Calculated properties

1. Gd3Si5/AlGaSb2(110) metal-semiconductor junction: r2SCAN with HSE06 band edges (remark: this method failed a lab check: a barrier's change between two contacts on one III–V crystal; this method failed a lab check: a barrier's change between two nitrides or other such compounds on Si or Ge; 4f levels left out) φBn 0.674 eV, φBp 0.173 eV
2. LaNi2(111) [Fd-3m] on AlSb(100) [F-43m], lattice match 4: r2SCAN+rVV10 with HSE06 band edges (remark: this method failed a lab check: a barrier's change between two metals on one substrate) φBn 0.907 eV, φBp 0.647 eV
3. Ho/BeTe(001) metal-semiconductor junction: r2SCAN with HSE06 band edges (remark: this method failed a lab check: a barrier's change between two contacts on one III–V crystal; this method failed a lab check: a barrier's change between two nitrides or other such compounds on Si or Ge; 4f levels left out) φBn 0.896 eV, φBp 1.51 eV
4. TiN(100) [Fm-3m] on AgBr(100) [Fm-3m]: r2SCAN+rVV10 with HSE06 band edges (remark: this method failed a lab check: a barrier's change between two metals on one substrate) φBn -0.250 eV, φBp 2.19 eV
5. Al(111) [Fm-3m] on SrIn2P2(0001) [P6_3/mmc]: r2SCAN+rVV10 with HSE06 band edges (remark: this method failed a lab check: a barrier's change between two metals on one substrate) φBn 0.872 eV, φBp 0.130 eV
6. I4/mmm In(001) on Fm-3m Cs2ZrCl6(100): r2SCAN+rVV10 with HSE06 band edges (remark: this method failed a lab check: a barrier's change between two metals on one substrate) φBn 1.68 eV, φBp 3.24 eV
7. Ir2Si/Ge(100) metal-semiconductor junction: r2SCAN with HSE06 band edges φBn 0.804 eV, φBp -0.152 eV
8. ZrB12(100) [Fm-3m] on SrO(100) [Fm-3m]: r2SCAN+rVV10 with HSE06 band edges (remark: this method failed a lab check: a barrier's change between two metals on one substrate) φBn 0.791 eV, φBp 3.98 eV